diamond-cubic Ge, magnesium at a substitutional site (MgGe), at the measured lattice, charge -1, spin 1/2, about Cs symmetry, nucleus: Ge with 4 Ge at 2.42 to 2.46 Å, 2.42 Å from the atom with the most spin, mean of 2 alike by DD-PBE0 on HSE06 geometries (remark: not fully relaxed; probably depends on the cell's size; sensitive to the k-mesh) → integrated spin magnetization in the atom's Voronoi volume 0.021 electrons
bare TiN(100), one impact of a neutral 25 eV Kr atom, incident along the normal, on a line that passes 1.08 Å from N at the top and 1.12 Å from Ti 0.2 Å below the top, slab at 0 K, at the moment of the greatest force on the projectile by r2SCAN+rVV10 on r2SCAN geometries (remark: not checked against measurements; one trajectory, not a mean) → potential energy U, with U = 0 for the slab at rest and the projectile infinitely far away 11.85 eV
protonolysis reaction Hf(CH₃O)₄(g) + N₂H₄(g) → Hf(NH₂NH)(CH₃O)₃(g) + CH₃OH(g) by PBE0-D3(BJ)//ωB97X-D3(BJ) (remark: the same calculation in ωB97M-V missed its lab check on transition metals' reaction enthalpies) → H(products) − H(reactants) at 298 K 41.4 kJ mol⁻¹
low quartz (SiO₂), hafnium–sodium complex (Hf_Si–Naᵢ), charge 0, spin 1/2, about C1 symmetry, nucleus: O with 1 Si at 1.58 Å, 1 Hf at 2.01 Å and 1 Na at 2.12 Å, 2.01 Å from the atom with the most spin by PBEsol on HSE06 geometries (remark: this charge is never the stable one) → ¹⁷O isotropic hyperfine coupling constant -47.7 MHz, ¹⁷O anisotropic hfi parameter (A∥ − a)/2 -2.07 MHz, oxygen-17 quadrupole coupling constant (QCC) -3.30 MHz, integrated spin magnetization in the atom's Voronoi volume 0.046 electrons
amorphous indium-zinc oxide (5:1 In:Zn), O atom (bonded to 3 In; 3.26 Å from the defect) at two interstitial H from a split H2 (charge 0; as one H on metal and a hydroxyl; the metals nearest to either H are In at 1.8 Å, Zn at 2.3 Å, Zn at 2.4 Å, In at 2.8 Å and In at 2.8 Å) by LAK on r2SCAN geometries (remark: such values missed their lab check; a learned potential made the glass) → electric quadrupole coupling constant C_Q of the O-17 nucleus 3.32 MHz
the reaction CH3CH(CH3)OH* → CH3CH(CH2)OH* + H* on Mo(110) precovered with 2.7 CH2CHCH2 per nm², 1.12 nm² cell by rev-vdW-DF2 (remark: this method missed its lab check on clean surfaces' barriers) → forward barrier E_a,fwd, referenced to the adsorbed reactant 1.01 eV, E_TS(covered) − E_TS(clean), both relative to the gas phase 0.63 eV
amorphous indium-gallium oxide (1:1 In:Ga), 12 O atoms (those within 4 Å of the defect) at an O vacancy holding one H (charge +1; as H on metal; the missing O was bonded to 3 In and 1 Ga; nearest metals In at 2.0 Å, In at 2.1 Å, Ga at 2.4 Å, In at 2.6 Å and In at 3.8 Å) by r2SCAN (remark: not checked against measurements; a learned potential made the glass; without the cell's charged background, about 0.2 eV higher per unit of positive charge) → mean O 1s binding energy shift in the initial-state approximation, relative to the same atoms without the defect 0.14 eV
Ru [No. 194], Ti_Ru-N_i pair, supercell with 96 lattice sites by PBEsol on rescaled r2SCAN geometries (remark: not checked against measurements; only an order of magnitude, with no vibrational entropy) → base-10 logarithm of the mass-action constant for pair formation at 100 °C (dilute solution, concentrations per host atom) 13.3, base-10 logarithm of the mass-action constant for pair formation at 400 °C (dilute solution, concentrations per host atom) 7.7
bulk ZnSe (F-43m) in which 1.56% of the zinc sites are occupied by aluminum (impurity density 3.4×10²⁰ cm⁻³), periodic dopants in the neutral charge state, lattice vectors of the r2SCAN-relaxed undoped host by r2SCAN (remark: not checked against measurements) → mean normal strain (ε_xx + ε_yy + ε_zz)/3 on freeing the cell 0.156 %, fractional lattice constant change divided by dopant number density 4.53 Å³, calculated bandgap shift caused solely by the dopants' lattice strain -0.020 eV
Sb-for-Si substitution near the Si₄O₅N₂/Si(001) interface, z = 1.2 Å into a-Si₄O₅N₂ (z = 0 at interface 2), bonding neighbors: 1 N, 3 O by TASK (remark: one site in one model; shallow levels aren't counted) → preferred charge state for a Fermi level at the Si valence-band edge 1 e, stable charge state at the Si CBM -1 e
gaseous SeI4, name: selenium tetraiodide by binary-encounter-Bethe (BEB) theory on Hartree-Fock orbitals with an ωB97M-V threshold (remark: this method missed its lab check) → maximum total electron-impact ionization cross section 24.9 Å²
cubic Y₂O₃ [No. 206], hydrogen at an interstitial site (Hᵢ), spin magnetic moments of 1 and 0 μB in charge states 0 and -1, respectively, metastable in charge state 0 by r2SCAN (remark: one charge is never the lowest (negative U); the host also self-traps holes; from an extrapolated curve; such barriers missed their lab check, and real ones can be far lower) → E_b,p (classical, CC diagram, q = -1 before capture) 0.01 eV, Marcus barrier for hole capture in charge state -1 0.00 eV
aqueous cleavage of the Si-Si bond of SiHF-Si on an edge of a ten-atom cage cut from silicon and capped with H, as on a (100) face (a cluster model of silicon) by acid hydrolysis with H3O⁺, 3 additional explicit water molecules, 1 M etchant, associative mechanism by LC-ωPBE-D3(BJ)/SMD//B3LYP-D4 (remark: this method missed its lab check; the change with temperature is unreliable; probably too high, as the hydronium must stay beside the bond) → decadic logarithm of the Eyring–Polanyi rate per bond in s⁻¹ at 80 °C with etchant at 1 mol dm⁻³ -13.9, decadic logarithm of the Eyring–Polanyi rate per bond in s⁻¹ at 160 °C with etchant at 1 mol dm⁻³ -11.0
TaC [Fm-3m], Ir migration by the vacancy mechanism, on C's site, paired with a vacancy of C by r2SCAN (remark: not checked against measurements) → impurity–vacancy binding energy (positive if attractive) 0.12 eV
reaction Ni(CH3N(CH3)CH2C(CH3)O)(dmap)* → Ni(dmap)* + CH3N(CH3)CH2C(CH3)O* on Ni/Si-terminated NiSi(010) (axes b < a < c), dmap: 1-dimethylamino-2-propoxide by harmonic transition-state theory on r2SCAN+rVV10//rev-vdW-DF2 (remark: the same calculation in rev-vdW-DF2 missed its lab check on barriers; the saddle has no imaginary mode on a rigid slab; the surface itself rearranges; an earlier saddle may be higher) → log10 k_fwd (s⁻¹) at 200 °C 9.1, log10 k_fwd (s⁻¹) at 300 °C 10.0, log10 k_fwd (s⁻¹) at 400 °C 10.6, log10(k_rev/s⁻¹) at 300 °C, per site at unit coverages -10.8
a regular Ge-Ge bond with added F near the interface of nitrided GeO2 on Ge(001), 1.1 Å into the Ge from interface 2 by HISS (remark: one site in one model; a metastable level in HSE06; the passivant doesn't stay bonded at the defect; the same calculation in HSE06 missed its lab check) → thermodynamic charge-state transition energy (0/-1) from the top of the germanium valence band 0.08 eV
diffusion of the pair of substitutional Sb and a vacancy on Si sites in bulk C11b WSi2 by r2SCAN (remark: not checked against measurements) → migration energy 1.06 eV
single Pt atom adsorbed on the Co(0001) surface at a biaxial tensile strain of 1.5% by r2SCAN+rVV10 (remark: this method missed its lab check on metal adatoms) → atomic adsorption energy with respect to the isolated atom (negative means binding) -5.430 eV
initially bare rutile GeO2(110), after replacing 3.7 O per nm² by 2 Cl each, 1.07 nm² cell by r2SCAN+rVV10 (remark: from a provisional projection; sensitive to the slab's thickness) → back-bond strength as mean ICOHP before modification, Ge–O bonds that stay intact at surface Ge bonding to 1 added Cl -5.73 eV, average Ge-O back-bond ICOHP after surface modification (unbroken bonds, surface Ge with 1 added Cl) -5.49 eV
product complex of the gas-phase abstraction Pt(CH3)3Cp + O → Pt(CH2)(CH3)2Cp + OH, triplet state by PW6B95-D3(BJ)//ωB97X-D3(BJ) (remark: not checked against measurements) → ΔH(298 K) relative to separated reactants -41.1 kJ mol⁻¹
interstitial O at the coincidence interface of Pnma NiSi(010) with two sheets of graphene, one solute atom per 1.13 nm², matched at 4:21 surface cells, rotated by 12.6°, graphene strained by 2.4% and 1% by r2SCAN+rVV10 (remark: not checked against measurements; an idealized interface, with no sites tried inside the graphene) → free-surface segregation energy from its most stable form, which pushes one Ni off its site into an interstice, in bulk NiSi (negative if bound) (solute on the graphene fracture surface) 1.02 eV
IrO₂ [No. 136], bound B–vacancy pair, with the vacancy on the O site,, B next to 3 O, host Ir displaced off the lattice sites, including the vacancy's formation, B taken from α-rhombohedral B, removed O referred to the pure element by r2SCAN (remark: not checked against measurements) → solution energy without ZPE correction 2.43 eV
Ti(CH₃)Cl₃* dissociation to Ti(CH₃)Cl₂* + Cl* over H-precovered (17.6 nm⁻²), Si-terminated C54-TiSi₂(111), slab area 1.36 × 10⁻¹⁴ cm² per cell by optB88-vdW//rev-vdW-DF2 (remark: the same calculation in rev-vdW-DF2 missed its lab check on clean surfaces' barriers; the layer has a lower arrangement that the search missed; the barrier may be far too high, as the path may not begin at the reactant's lowest pose; the saddle has no imaginary mode on a rigid slab; the surface itself rearranges; the search may have missed a lower arrangement of the layer; may include a further rebuilding of the surface) → apparent activation barrier, referenced to the gas-phase reactant 0.26 eV, E_TS(covered) − E_TS(clean), both relative to the gas phase 0.60 eV
rhodium interstitial in amorphous Ga₂O₃, charge state 0, ground-state site in each structural model, averaged over models by HSE06 on r2SCAN geometries (remark: not checked against measurements; a learned potential made the glass; charge or spin leaves the guest in some cells; an electronic state is unsure) → solution energy relative to a free Rh atom -2.61 eV
gas-phase dissociation MoCl5(OSiMe3)⁻ → MoCl4(OSiMe3) + Cl⁻ by ωB97M-V//ωB97X-D3(BJ) (remark: not checked against measurements; far from the other functionals) → dissociation energy at 0 K 2.14 eV
P_Ti in a-Ti₃₈B₂₅N₃₇, sample mean, one value per site by PBEsol on r2SCAN geometries (remark: not checked against measurements; a learned potential made the glass; some hops don't start from their lowest state; sites were chosen for an easy hop of the host's atom) → barrier to jump into a neighbouring Ti vacancy 0.98 eV
an extra Co atom in amorphous Sc2O3, charge +1, Fermi level at mid-gap, mean over cells' lowest sites by PBEsol on r2SCAN geometries (remark: not checked against measurements; a learned potential made the glass) → formation energy in the Co-rich limit (bulk Co reference) 1.53 eV, solution energy relative to a free Co atom -4.29 eV
initially bare Rh(111), after adsorbing 4.0 F per nm², 0.75 nm² cell by r2SCAN+rVV10 (remark: r2SCAN+rVV10's magnetism here may be an artefact) → mean QTAIM (Bader) atomic charge in the starting surface, surface Rh subsequently bonded to 1 added F -0.05 e, mean QTAIM (Bader) atomic charge of surface Rh in the modified surface, 1 added F attached 0.16 e, starting mean length of the surviving Rh–Rh back bonds at surface Rh to which 1 added F will be bonded 2.668 Å, mean bond distance from surface Rh carrying 1 added F to its back-bonded Rh neighbours, intact bonds, after modification 2.668 Å
ordered Hf₀.₅Zr₀.₅O₂ [No. 7], titanium dopant on a hafnium site (TiHf), M_tot = 0 μ_B at q = 0, M_tot = 1 μ_B at q = -1 by DD-r2SCAN (remark: such values missed their lab check) → lattice relaxation energy in charge state 0, starting from the relaxed structure of charge state -1 1.10 eV, Huang–Rhys factor in charge state 0, starting from the geometry of charge state -1 21, ħΩ (charge 0, 0/-1 configuration coordinate) 46 meV, lattice relaxation energy in charge state -1, starting from the relaxed structure of charge state 0 1.16 eV, Huang–Rhys factor in charge state -1, starting from the geometry of charge state 0 24, ħΩ (charge -1, 0/-1 configuration coordinate) 42 meV
wurtzite GaN [No. 186], zinc–vacancy complex (ZnGa–VN), charge +1, spin 1/2, about Cs symmetry, nucleus: N with 4 Ga at 1.90 to 1.98 Å, 1.9 Å from the atom with the most spin, mean of 2 alike by r2SCAN on HSE06 geometries (remark: this charge is never the stable one) → ¹⁴N nuclear quadrupole coupling constant 0.56 MHz, integrated spin magnetization in the atom's Voronoi volume 0.035 electrons
amorphous Ga-Zn oxide (Ga:Zn = 2:1), O atom (bonded to 2 Ga and 1 Zn; 2.99 Å from the defect) at an O vacancy (charge 0; the missing O was bonded to 2 Ga and 2 Zn; nearest metals Ga at 1.6 Å, Ga at 1.8 Å, Zn at 2.5 Å, Zn at 2.6 Å and Zn at 2.8 Å) by HSE06 on r2SCAN geometries (remark: such values missed their lab check; a learned potential made the glass) → electric quadrupole coupling constant C_Q of the O-17 nucleus 5.95 MHz
monoclinic P21/c ZrO₂ with 6.25% cation-site Sr doping and 3.12% of O sites vacant for charge compensation, coherent with the (001) plane of the polar phase at 0% biaxial strain, in its own most stable orientation, one SQS supercell (Zr₃₀Sr₂O₆₂) by r2SCAN+rVV10 (remark: not checked against measurements) → energy above the polar Pca2_1 film 9.2 meV per formula unit